DFT results

Calculations on the (11-20) facet of millerite (NiS) (outermost layer S, subsurface Ni) with r2SCAN meta-GGA yield a moment within spheres of topmost atoms (Ni) of 0.00 μB.
With r²SCAN+U, we obtain for BaVOF4(010) [Fdd2] (outermost layer F, subsurface OF) a moment within spheres of topmost atoms (V) of 0.73 μB.
Calculations on YCo2Ge2(001) [I4/mmm] (outermost layer a half-occupied layer of Y, subsurface Ge) with r2SCAN meta-GGA yield a moment within spheres of topmost atoms (Co) of 1.04 μB.
Calculations on Eu2Ge(101) [Pnma] (outermost layer Ge, subsurface Eu) with r2SCAN meta-GGA yield a moment within spheres of topmost atoms (Eu) of 6.96 μB.
Calculations on monoclinic Cr3Se4(100) [C2/m] (outermost layer Cr, subsurface Se) with r2SCAN meta-GGA yield a moment within spheres of topmost atoms (Cr) of 3.08 μB.
Calculations on MnNbO4(001) [C2/m] (outermost layer O, subsurface O and MnO) with r²SCAN+U yield a moment within spheres of topmost atoms (Mn) of 3.33 μB.
With r2SCAN meta-GGA, we obtain for the (10-11) surface of hcp Ni [P63/mmc] (ending in Ni over Ni) a moment within spheres of topmost atoms (Ni) of 0.91 μB.
With r2SCAN meta-GGA, we obtain for the (110) surface of Ho2FeC4 [Ibam] (ending in Ho over C) (remark: 4f moments left out) a moment within spheres of topmost atoms (Fe) of 0.42 μB.
Calculations on K3Co2F7(010) [C2] (outermost layer K3Co2F7, subsurface K3Co2F7) with r²SCAN+U yield a moment within spheres of topmost atoms (Co) of 2.58 μB.
With r2SCAN meta-GGA, we obtain for the (100) surface of Co3S4 [Fd-3m] (ending in half a plane of Co over 2 S) a moment within spheres of topmost atoms (Co) of 1.81 μB.
With r2SCAN meta-GGA, we obtain for the (010) surface of ZrCr2 [Cmcm] (ending in Cr over 2 Zr) a moment within spheres of topmost atoms (Cr) of 3.46 μB.
With r²SCAN+U, we obtain for calcite-type VBO3(10-14) [R-3c] (outermost layer O, subsurface VBO) a moment within spheres of topmost atoms (V) of 1.52 μB.
With r2SCAN meta-GGA, we obtain for the (100) surface of YbPtSb [F-43m] (ending in half a plane of Pt over YbSb) a moment within spheres of topmost atoms (Yb) of 0.38 μB.
Calculations on the (011) surface of Ho2Cu(SO4)2(TeO3)2 [P-1] (ending in half a plane of O over half a plane of S2O2, O, half a plane of O and Ho) with r2SCAN meta-GGA (remark: 4f moments left out) yield a moment within spheres of topmost atoms (Cu) of 0.67 μB.
Calculations on L21 Ni2FeGa(111) (outermost layer a half-occupied layer of Ga, subsurface Ni) with r2SCAN meta-GGA yield a moment within spheres of topmost atoms (Ni) of 0.54 μB and a moment within spheres of topmost atoms (Fe) of 3.11 μB.
Calculations on BaFe2(P2O7)2(001) [P-1] (outermost layer a half-occupied layer of Ba, subsurface O) with r²SCAN+U yield a moment within spheres of topmost atoms (Fe) of 3.96 μB.